Simulation summary

1. AgAl2S3I (Cm): DFT-HSE06 mean distance d_avg of the 4 nearest atoms from the Al site 2.309 Å
2. Ag2Al2TeS3 (C2): DFT-r2SCAN mean distance d_avg of the 4 nearest atoms from the Al site 2.350 Å